Calculated properties

1. Ag2InIrO4 (P-31m), temperature: 300, grain: 50, mass of: In, mass: 27.0: Boltzmann equation in r²SCAN, with In's mass set to 27 mean lattice thermal conductivity in grains of 50 nm at 300 K by the Boltzmann equation in r2SCAN, with one element's mass changed 6.39 W/(m K)
2. AgGaSi2P4 (I-4), temperature: 300, grain: 50, mass of: Si, mass: 72.6: Boltzmann equation in r²SCAN, with Si's mass set to 72.6 mean lattice thermal conductivity in grains of 50 nm at 300 K by the Boltzmann equation in r2SCAN, with one element's mass changed 4.98 W/(m K)